Compound & Symmetry & Case & Functional & Result \\
\hline
Ta$_2$N & P-31m & (0001) in-plane biaxial strain of +1.5% & rSCAN & density of states within about 0.2 eV of the Fermi level 0.333 states/eV per atom \\
NbB$_2$ & P6/mmm & in the WB$_2$ lattice & DFT-r2SCAN & bulk modulus 362 GPa \\